Computed values

When Ti4O5 (I4/m, no. 87) is calculated with r2SCAN+U, the magnetic moment per atom is 0.0 μB per atom. We ran at 0 K, r2SCAN+rVV10 on Zn4TeSe3 (R3m, no. 160) and found that its maximum rij^S is 3.07 pm/V, its maximum clamped electro-optic figure of merit n³r is 54.6 pm/V and its n³r^S/ε in the optimum orientation (ε ∥ applied field) is 5.66 pm/V.